Calculations on SnGeSi4 (Imm2, no. 44) with GGA-PBEsol (remark: doubtful: the gap is so narrow that the bands may be inverted) yield an electron effective mass m* of 0.28 m_e.

Calculations on V6CuAu (Pm-3, no. 200) with optB88-vdW (remark: doubtful) yield a net magnetization of 0.2 μB per atom.